Calculated properties

Task: estimate the r²SCAN+rVV10 result for a free-standing (101) film of 5 cation layers cut from tetragonal (P42/nmc) Hf0.5Zr0.5O2 (indexed on a 3.6 × 3.6 × 5.2 Å cell, Hf and Zr in alternate planes, with 2 H2O taken up on each face per 45 Å² cell) (remark: not checked against measurements; it may have no barrier to the lower form; sensitive to the arrangement of H; only metastable).
Answer: average bond length d of OH with 2 cation neighbors on the lower-vacuum-level side 2.21 Å and average Bader charge of OH bridging 2 cations on the termination with the lower vacuum level -0.70 e

Q: What does r²SCAN+rVV10 give for a free-standing (111) slab of polar orthorhombic (Pca21) HfO$_{2}$ with 5 cation layers (polar axis: c, adsorbed H$_{2}$O: 5 per face, cell area: 45 Å²) (remark: not checked against measurements)?
A: The average cation–OH bond length for 2-fold coordinated OH on the positive polar surface is 2.17 Å, the ⟨q$_{Bader}$⟩ for OH coordinated by 2 cations on the positive polar face is -0.71 e, the average cation–OH bond length for 3-fold coordinated OH on the positive polar surface is 2.29 Å, the ⟨q$_{Bader}$⟩ for OH coordinated by 3 cations on the positive polar face is -0.71 e, the mean Bader charge of H2O bound to no cations (at the polarization's positive face) is 0.00 e and the average cation–H$_{2}$O bond length for 1-fold coordinated H$_{2}$O on the positive polar surface is 2.42 Å.

Q: What does r²SCAN+rVV10 give for a free-standing (001) slab of polar orthorhombic (Pca21) ZrO$_{2}$ with 6 cation layers (bulk P ∥ c, 1 HF/face taken up in a 27 Å² cell, P+ and P− faces as cut) (remark: not checked against measurements; the film left that phase as it relaxed, and what it became depends on the search)?
A: The average cation–OH bond length for 2-fold coordinated OH on the positive polar surface is 2.17 Å and the ⟨q$_{Bader}$⟩ for OH coordinated by 2 cations on the positive polar face is -0.67 e.